| compound | space group | system | theory | remark | result |
|---|---|---|---|---|---|
| alpha-gallium mononitride | - | As_Ga, net spin moment: 0 μB for charge +2, 1 μB for charge +1 | r²SCAN + one-dimensional multiphonon theory with HSE06 coupling | one charge is never the lowest (negative U); from an extrapolated curve; near or past the s-wave limit, so it only shows fast capture; such values missed their lab check badly, and real capture can be far faster | electron capture cross section by direct multiphonon emission at 300 K for the defect in charge state +2 5.1e-15 cm² |
| 4H-SiC | P63mc | Os on Si's site, on the quasi-cubic site of Si, net spin 1 μB at charge +1 and 0 μB at charge 0, in a metastable form at charge 0 | r²SCAN + one-dimensional multiphonon theory with HSE06 coupling | from an extrapolated curve; other routes probably dominate; such values missed their lab check badly, and real capture can be far faster | σp(T = 300 K) for direct multiphonon capture of a hole at a defect of charge 0 9.8e-19 cm² |
| monoclinic hafnium dioxide | P21/c, No. 14 | Te_O, O site in a shell of 4 Hf, mean radius 2.20 Å, charge states +6 and +5 with net moments of 0 μB and 1 μB respectively | r²SCAN + one-dimensional multiphonon theory with HSE06 coupling | it has rearranged away from the named sites; one charge is never the lowest (negative U); an unsure charge correction; one vibration describes it poorly; other routes probably dominate; such values missed their lab check badly, and real capture can be far faster | electron capture cross section by direct multiphonon emission at 300 K for the defect in charge state +6 2.5e-22 cm² |
| β-trisilicon tetranitride | - | Ge_N, 3-fold Si-coordinated N site, mean distance 1.73 Å, total magnetic moment 1 μB for q = 0 and 0 μB for q = -1, metastable configuration for q = -1 | HISS + one-dimensional multiphonon theory with HSE06 coupling | one charge is never the lowest (negative U); depends on where the coupling is taken; such values missed their lab check badly, and real capture can be far faster | electron capture cross section by direct multiphonon emission at 300 K for the defect in charge state 0 1.6e-19 cm² |
| diamond cubic elemental silicon | - | Mg_Si, net spin moment: 2 μB for charge 0, 1 μB for charge -1 | DD-r²SCAN + one-dimensional multiphonon theory with HSE06 coupling | the spin is unsure; the carrier changes its orbital on the way; from an extrapolated curve; other routes probably dominate; such values missed their lab check badly, and real capture can be far faster | σp(T = 300 K) for direct multiphonon capture of a hole at a defect of charge -1 1.2e-17 cm² |
| InGaZnO4 | P2/m | Fe on Ga's site, with its cations ordered, net spin 4 μB at charge +1 and 5 μB at charge 0 | DD-r²SCAN + one-dimensional multiphonon theory with HSE06 coupling | other routes probably dominate; depends on where the coupling is taken; such values missed their lab check badly, and real capture can be far faster | electron capture cross section by direct multiphonon emission at 300 K for the defect in charge state +1 6.1e-22 cm² |
| beta-Ga2O3 | C2/m | C on O's site, on the O site with 3 Ga neighbours at a mean 1.87 Å, net spin 1 μB at charge +5 and 0 μB at charge +4 | r²SCAN + one-dimensional multiphonon theory with HSE06 coupling | it has rearranged away from the named sites; the same atoms are lower as another defect; an unsure charge correction; one vibration describes it poorly; one charge would lose its carrier to a band; other routes probably dominate; depends on where the coupling is taken; such values missed their lab check badly, and real capture can be far faster | electron capture cross section by direct multiphonon emission at 300 K for the defect in charge state +5 7.7e-18 cm² |
| cubic gallium monoarsenide | - | V_As-Si_Ga pair, net spin moment: 1 μB for charge +1, 0 μB for charge 0 | HISS + one-dimensional multiphonon theory with HSE06 coupling | one charge is never the lowest (negative U); from an extrapolated curve; near or past the s-wave limit, so it only shows fast capture; such values missed their lab check badly, and real capture can be far faster | σp(T = 300 K) for direct multiphonon capture of a hole at a defect of charge 0 2.4e-14 cm² |